Computed values

[PBE] Pb4Sn2Bi2O13 (Imm2): hole mass (harmonic mean over directions) = 1.638 m_e
[PBEsol] Sr₄ZrTi₃O₁₂ (Pmmm): hole mass (harmonic mean over directions) = 1.262 m_e
[PBE] Ba2SrZr3O9 (Cmmm) (remark: doubtful): hole mass (harmonic mean over directions) = 1.287 m_e
[PBEsol] Cu₄In₃AlO₈ (P2/m), -1% uniaxial strain along [001] (remark: doubtful): hole mass (harmonic mean over directions) = 3.208 m_e
[GLLB-SC] BiSbS₃, 2D form: hole mass (harmonic mean over directions) = 0.796 m_e
[GLLB-SC] HfSn₃O₈ (Pmmm), +2.25% shear strain between [100] and [001]: hole mass (harmonic mean over directions) = 1.920 m_e
[PBE] cubic perovskite RbZnF3 (Pm-3m), +1.5% biaxial strain in the (111) plane (remark: doubtful): hole mass (harmonic mean over directions) = 1.176 m_e
[LDA] Cs2ScTlCl6 (Fm-3m), +1.6% biaxial strain in the (001) plane, other dimensions held: hole mass (harmonic mean over directions) = 0.620 m_e, energy relative to the unstrained cell = 3.411 meV/atom, mean in-plane stress, positive in tension = 1.050 GPa